## t-ZrO$_2$:La (P42/nmc) with 6.25% La on the cation sublattice and 1.56% charge-compensating V_O on the O sublattice, epitaxial constraint: polar phase (111), biaxial strain -3%, orientation of lowest energy for this phase, 1 SQS, Zr$_{30}$La$_2$O$_{63}$
r²SCAN+rVV10 results
remark: the tetragonal cell is distorted, and is tetragonal only on average
average Bader charge of La: 2.15 e

## nonpolar Pbcn phase of ZrO$_2$ with 6.25% cation-site La and 3.12% anion-site Cl substitution, fully relaxed, single Zr$_{30}$La$_2$O$_{62}$Cl$_2$ SQS
r²SCAN+rVV10 results
average Bader charge of La: 2.17 e
average Bader charge of Zr: 2.68 e
average Bader charge of O: -1.34 e
average Bader charge of Cl: -0.72 e